EI fragmentation SnCl$_{2}$(NH$_{3}$) + e⁻ → [NH$_{3}$]⁺ + SnCl$_{2}$ + 2e⁻ (gas phase)
functional: B2GP-PLYP-D3(BJ)//ωB97X-D3(BJ)
remark: not checked against measurements
thermochemical threshold at 0 K: 10.94 eV

gas-phase EI fragmentation pathway TiClBr + e⁻ → TiCl + Br⁺ + 2e⁻
functional: PBE0-D3(BJ)//ωB97X-D3(BJ)
remark: not checked against measurements
thermochemical threshold at 0 K: 16.06 eV

the gas-phase ion-pair formation e⁻ + SiCl(SH) → SiCl⁺ + SH⁻ + e⁻
functional: ωB97M-V//ωB97X-D3(BJ)
remark: not checked against measurements
thermochemical threshold at 0 K: 8.56 eV

gas-phase dissociative ionization e⁻ + SiMe2(SMe) → SiMe2 + SMe⁺ + 2 e⁻
functional: r2SCAN-D4//ωB97X-D3(BJ)
remark: not checked against measurements
thermochemical threshold at 0 K: 12.01 eV

gas-phase dissociative ionization e⁻ + Ga(iPr) → Ga⁺ + iPr + 2 e⁻
functional: CCSD(T)//ωB97X-D3(BJ)
remark: not checked against measurements
thermochemical threshold at 0 K: 8.25 eV

the gas-phase dissociative ionization e⁻ + GaCl2(NH2) → GaCl2 + NH2⁺ + 2 e⁻
functional: CCSD(T)//ωB97X-D3(BJ)
remark: not checked against measurements
thermochemical threshold at 0 K: 14.91 eV

gas-phase ion-pair formation e⁻ + Cu(acac)(SMe2) → Cu(acac)⁻ + Me2S⁺ + e⁻, acac: acetylacetonato
functional: PBE0-D3(BJ)//ωB97X-D3(BJ)
remark: not checked against measurements
thermochemical threshold at 0 K: 9.39 eV

the gas-phase dissociative electron attachment e⁻ + Ga(NEtMe)2 → Ga(NEtMe) + NEtMe⁻
functional: PBE0-D3(BJ)//ωB97X-D3(BJ)
remark: not checked against measurements
thermochemical threshold at 0 K: 0.48 eV

gas-phase electron-impact dissociative ionization ZrOI2 + e⁻ → O⁺ + ZrI2 + 2e⁻
functional: B2GP-PLYP-D3(BJ)//ωB97X-D3(BJ)
remark: not checked against measurements
thermochemical threshold at 0 K: 21.40 eV

the gas-phase dissociative electron attachment e⁻ + SnH2(vinyl) → SnH2 + C2H3⁻
functional: CCSD(T)//ωB97X-D3(BJ)
remark: not checked against measurements
thermochemical threshold at 0 K: 1.39 eV

the gas-phase dissociative ionization e⁻ + SiMeF2 → SiMeF⁺ + F + 2 e⁻
functional: B2GP-PLYP-D3(BJ)//ωB97X-D3(BJ)
remark: not checked against measurements
thermochemical threshold at 0 K: 13.91 eV

gas-phase electron–HfCl(OH) collision process yielding the Hf(OH)⁺ fragment ion, a neutral Cl atom and 2 free electrons
functional: r2SCAN-D4//ωB97X-D3(BJ)
remark: not checked against measurements; the spin-orbit correction may lower a closed shell slightly too much
thermochemical threshold at 0 K: 11.65 eV

gas-phase ion-pair process e⁻ + Ru(PF$_{3}$)$_{3}$ → Ru(PF$_{3}$)$_{2}$⁺ + PF$_{3}$⁻ + e⁻
functional: ωB97M-V//ωB97X-D3(BJ)
remark: not checked against measurements; a ground state's spin is unsure
thermochemical threshold at 0 K: 9.03 eV

gas-phase dissociative electron attachment e⁻ + WCpH → WCp⁻ + H
functional: r2SCAN-D4//ωB97X-D3(BJ)
remark: not checked against measurements; a ground state's spin is unsure
thermochemical threshold at 0 K: 2.69 eV

dipolar dissociation (DD) channel e⁻ + CrOCl$_{4}$ → O⁻ + [CrCl$_{4}$]⁺ + e⁻ (gas phase)
functional: PBE0-D3(BJ)//ωB97X-D3(BJ)
remark: not checked against measurements
thermochemical threshold at 0 K: 10.91 eV

the gas-phase ion-pair formation e⁻ + Ni(PF3)3 → Ni(PF3)2⁺ + PF3⁻ + e⁻
functional: r2SCAN-D4//ωB97X-D3(BJ)
remark: not checked against measurements; the double hybrid and the other functionals disagree
thermochemical threshold at 0 K: 9.78 eV